First-principles data

Task: estimate the DFT-PBEsol result for Ga2InP2As (Imm2) (+2.4% [100] uniaxial strain, lateral dimensions fixed).
Answer: average distance from each atom to its closest neighbor 2.436 angstrom, min. Ga–1NN distance 2.400 angstrom and distance from gallium to the furthest atom in its first coordination sphere 2.451 angstrom

Q: What does DFT-PBE give for ZrVC2 (P4/mmm) (cell parameters taken from HfZrC2)?
A: The average distance from each atom to its closest neighbor is 2.339 angstrom and the avg. NN distance at the V site (6 neighbors) is 2.339 angstrom.

Q: What does DFT-PBEsol give for a free-standing 2D crystal of GaSbSe3?
A: The average distance from each atom to its closest neighbor is 2.666 angstrom, the z_max − z_min of the atomic positions is 6.404 angstrom, the a-axis lattice constant is 3.850 angstrom and the avg. NN distance at the Ga site (6 neighbors) is 2.657 angstrom.

Q: What does DFT-PBEsol give for RuIrCo (P3m1) (+2% uniaxial strain along [11-20], other dimensions held)?
A: The average distance from each atom to its closest neighbor is 2.556 angstrom, the min. Ru–1NN distance is 2.539 angstrom and the distance from ruthenium to the furthest atom in its first coordination sphere is 2.695 angstrom.

Q: What does DFT-PBEsol give for Hf3ZrO8 (P-4m2) (+3% biaxial strain in the (100) plane, other dimensions held)?
A: The average distance from each atom to its closest neighbor is 2.067 angstrom, the min. Hf–1NN distance is 2.055 angstrom and the distance from hafnium to the furthest atom in its first coordination sphere is 2.086 angstrom.

Q: What does DFT-PBEsol give for ruthenium disulfide (Pa-3) (cell parameters taken from RuSe2)?
A: The average distance from each atom to its closest neighbor is 2.384 angstrom and the avg. NN distance at the S site (4 neighbors) is 2.440 angstrom.

Q: What does DFT-PBEsol give for Nb3W4 (C2/m) (cell parameters taken from W4Mo3)?
A: The average distance from each atom to its closest neighbor is 2.715 angstrom and the avg. NN distance at the Nb site (8 neighbors) is 2.726 angstrom.

Task: estimate the PBE+D3(BJ) result for GaBNSb (P-6m2) (cell parameters taken from AlBNSb).
Answer: average distance from each atom to its closest neighbor 2.008 angstrom and avg. NN distance at the Ga site (3 neighbors) 2.008 angstrom

Q: What does DFT (r2SCAN) give for BiFeSr2O6 (P4/mmm) (cell parameters taken from Sr2FeNbO6)?
A: The average distance from each atom to its closest neighbor is 2.107 angstrom and the avg. NN distance at the Bi site (6 neighbors) is 2.012 angstrom.

Task: estimate the DFT-PBEsol result for TaHfN2 (P4/mmm) (cell parameters taken from HfWN2).
Answer: average distance from each atom to its closest neighbor 2.200 angstrom and avg. NN distance at the Ta site (6 neighbors) 2.202 angstrom

Q: What does PBE+D3(BJ) give for ZrGeTe (P4/nmm) (+2.4% [001] uniaxial strain, lateral dimensions fixed)?
A: The average distance from each atom to its closest neighbor is 2.853 angstrom, the min. Te–1NN distance is 2.953 angstrom and the distance from tellurium to the furthest atom in its first coordination sphere is 3.443 angstrom.

Task: estimate the DFT-PBEsol result for a free-standing 2D crystal of Sn2Ge2Se5S3 (in-plane ε_xx = ε_yy = +2.4%).
Answer: average distance from each atom to its closest neighbor 2.532 angstrom, z_max − z_min of the atomic positions 3.065 angstrom, min. S–1NN distance 2.445 angstrom and distance from sulfur to the furthest atom in its first coordination sphere 2.605 angstrom

Task: estimate the DFT-PBE result for NbRuO4 (Cmmm) (+1.6% [100] uniaxial strain, lateral dimensions fixed).
Answer: average distance from each atom to its closest neighbor 2.027 angstrom, min. O–1NN distance 2.017 angstrom and distance from oxygen to the furthest atom in its first coordination sphere 2.049 angstrom

Task: estimate the DFT-PBE result for TaN (P-6m2) (on the lattice of VN).
Answer: average distance from each atom to its closest neighbor 2.064 angstrom and avg. NN distance at the Ta site (6 neighbors) 2.064 angstrom

Q: What does DFT (r2SCAN) give for Mo2WSi6 (C222) (under biaxial strain of +3% in the (010) plane, other dimensions fixed)?
A: The average distance from each atom to its closest neighbor is 2.618 angstrom, the min. Si–1NN distance is 2.605 angstrom and the distance from silicon to the furthest atom in its first coordination sphere is 2.737 angstrom.

Task: estimate the DFT-PBEsol result for In4SeS3 (Pm) ([001]–[010] shear strain: +2.4%).
Answer: average distance from each atom to its closest neighbor 2.539 angstrom, min. In–1NN distance 2.511 angstrom and distance from indium to the furthest atom in its first coordination sphere 2.780 angstrom

Task: estimate the DFT-PBEsol result for ZrRuSi (P-62m) (+4.5% shear strain between [1-100] and [11-20]).
Answer: average distance from each atom to its closest neighbor 2.550 angstrom, min. Zr–1NN distance 2.696 angstrom and distance from zirconium to the furthest atom in its first coordination sphere 3.076 angstrom

Q: What does DFT-PBE give for potassium copper trichloride (Pm-3m) (cell parameters taken from KCdCl3)?
A: The average distance from each atom to its closest neighbor is 2.848 angstrom and the avg. NN distance at the Cu site (6 neighbors) is 2.630 angstrom.

Q: What does DFT-PBEsol give for a free-standing 2D crystal of NbBiS2Se2 (in-plane ε_xx = ε_yy = +3%)?
A: The average distance from each atom to its closest neighbor is 2.526 angstrom, the z_max − z_min of the atomic positions is 3.053 angstrom, the min. Se–1NN distance is 2.710 angstrom and the distance from selenium to the furthest atom in its first coordination sphere is 2.867 angstrom.

Q: What does PBE+D3(BJ) give for Mo4SSe7 (Cm) (+1.6% [010] uniaxial strain, lateral dimensions fixed)?
A: The average distance from each atom to its closest neighbor is 2.496 angstrom, the min. S–1NN distance is 2.401 angstrom and the distance from sulfur to the furthest atom in its first coordination sphere is 2.419 angstrom.

Q: What does DFT-PBEsol give for PbB2GeO6 (R-3) (on the lattice of PbB2SnO6)?
A: The average distance from each atom to its closest neighbor is 1.582 angstrom and the avg. NN distance at the Ge site (6 neighbors) is 1.944 angstrom.

Q: What does DFT-PBE give for V2NbTaO10 (Pm) (+2% [010] uniaxial strain, lateral dimensions fixed)?
A: The average distance from each atom to its closest neighbor is 1.798 angstrom, the min. Ta–1NN distance is 1.838 angstrom and the distance from tantalum to the furthest atom in its first coordination sphere is 2.234 angstrom.

Task: estimate the PBE+D3(BJ) result for InGa3Se3S (P3m1) (+2.4% biaxial strain in the (0001) plane, other dimensions held).
Answer: average distance from each atom to its closest neighbor 2.504 angstrom, min. Ga–1NN distance 2.455 angstrom and distance from gallium to the furthest atom in its first coordination sphere 2.635 angstrom

Task: estimate the DFT (r2SCAN) result for Mo2W2TaC5 (P3m1) ([0001]–[1-100] shear strain: +3%).
Answer: average distance from each atom to its closest neighbor 2.170 angstrom, min. Ta–1NN distance 2.215 angstrom and distance from tantalum to the furthest atom in its first coordination sphere 2.317 angstrom

Q: What does DFT-PBEsol give for Pd4GeSi3 (Pmc21) (on the lattice of Ni4GeSi3)?
A: The average distance from each atom to its closest neighbor is 2.326 angstrom and the avg. NN distance at the Pd site (10 neighbors) is 2.489 angstrom.

Q: What does DFT-PBE give for BST50 (Fm-3m) (+1.6% [001] uniaxial strain, lateral dimensions fixed)?
A: The average distance from each atom to its closest neighbor is 2.164 angstrom, the min. O–1NN distance is 1.992 angstrom and the distance from oxygen to the furthest atom in its first coordination sphere is 2.024 angstrom.

Task: estimate the DFT-PBE result for PbSi2CGe2 (P3m1) (cell parameters taken from SnSi2CGe2).
Answer: average distance from each atom to its closest neighbor 2.253 angstrom and average Pb-site bond length (first coordination sphere) 2.313 angstrom

Q: What does DFT-PBEsol give for CuPt-ordered Ga2AsSb (R3m) (cell parameters taken from Al2AsSb)?
A: The average distance from each atom to its closest neighbor is 2.514 angstrom and the avg. NN distance at the Ga site (4 neighbors) is 2.564 angstrom.

Q: What does DFT-PBEsol give for a free-standing 2D crystal of arsenic triselenide (in-plane ε_xx = ε_yy = +1.6%)?
A: The average distance from each atom to its closest neighbor is 2.404 angstrom, the z_max − z_min of the atomic positions is 2.920 angstrom, the min. Se–1NN distance is 2.388 angstrom and the distance from selenium to the furthest atom in its first coordination sphere is 2.470 angstrom.

Task: estimate the DFT (r2SCAN) result for hafnium titanate (Pmmm) (+1.5% [010] uniaxial strain, lateral dimensions fixed).
Answer: average distance from each atom to its closest neighbor 2.011 angstrom, min. O–1NN distance 1.996 angstrom and distance from oxygen to the furthest atom in its first coordination sphere 2.116 angstrom

Q: What does DFT-PBEsol give for Nb3TaC4 (C2/m) (cell parameters taken from TaNb3N4)?
A: The average distance from each atom to its closest neighbor is 2.183 angstrom and the avg. NN distance at the C site (6 neighbors) is 2.192 angstrom.

Task: estimate the DFT-PBE result for Ni3Y2PCl (R3m) (+2% [0001] uniaxial strain, lateral dimensions fixed).
Answer: average distance from each atom to its closest neighbor 2.400 angstrom, min. Y–1NN distance 2.728 angstrom and distance from yttrium to the furthest atom in its first coordination sphere 3.204 angstrom